Calculated properties

1. ordered In0.25Ga0.25Al0.5N in P2221, neutral Ga_Al (site 2 of 2), 32-atom cell, from the pure elements: PBE+D4 (remark: doubtful: it includes the strain energy of another functional's geometry) ΔE_f 1.8 eV
2. ZrTe2 in P-3m1, 2D sheet, 3 layers: PBE+D3(BJ) WF 4.9 eV
3. rocksalt MgO(110) surface, 4.5 Å film: revPBE (remark: doubtful: it includes the strain energy of another functional's geometry) surface energy σ 2.1 J m⁻²; vs experiment: MgO (Fm-3m): mean surface energy = 1 J/m² (298 K, in vacuum or inert gas)
4. α-cristobalite SiO2(100) surface, 7.5 Å film: DFT (PBEsol) IP 8.0 eV; vs experiment: SiO2 (amorphous): ionisation energy = 9.4 eV
5. Co in Fm-3m, Sn substituting for Co, 1 in 27: DFT (PBEsol) (remark: doubtful) total spin magnetic moment of the cell 39.75 Bohr magnetons
6. MoAlB MAB phase in Cmcm: WC near-Fermi-level density of states (DOS, window half-width ≈ 0.2 eV) 0.238 states/eV per atom
7. GeSb2Se2Te2 in R3m, 2D sheet, 1 layer: DFT (PBEsol) (remark: doubtful) IP 4.9 eV
8. zincblende InP in F-43m, neutral V_P, 32-atom cell: DFT-LDA (remark: doubtful) total spin magnetic moment of the cell 0.002 Bohr magnetons, largest on-site spin moment 0.000 Bohr magnetons
9. KAgCu6O4 in R-3m: mBJ average electron effective mass 1.87 m_e
10. Cd3Se2S in Cmc21: DFT-LDA average electron effective mass 0.08 m_e
11. BiSbSeTe2 in R3m, 2D sheet, 2 layers: PBE+D3(BJ) average nearest-neighbor distance 3.013 angstrom, height difference Δz between the highest and lowest atoms 17.06 angstrom, average interlayer spacing 9.904 angstrom
12. TaNb2Cr3N6 in P31m: DFT (PBEsol) formation energy from the elements -0.7 eV atom⁻¹
13. ordered Ga0.5Al0.5N(11-20) surface in R-3m, 7.3 Å film: DFT (PBE) WF 4.6 eV
14. stannite-type Cu2ZnSnS4, In_Sn, 1 in 4: DFT (PBEsol) energy of substitution -0.3 eV
15. W2ReO9 in Cmmm, P substituting for O (site 1 of 4), 1 in 18: DFT (PBEsol) a 7.390 angstrom, cell length b 13.62 angstrom, lattice parameter c 3.770 angstrom, mean dopant–neighbour distance over the 2 closest atoms 2.458 angstrom, atomic volume change ΔΩ/Ω_0 5.246 %
16. tetragonal ZrO2(100) surface, 7.2 Å film: DFT (PBEsol) E_vac − E_CBM 2.5 eV; vs experiment: ZrO2 (phase not stated): electron affinity = 2.5 eV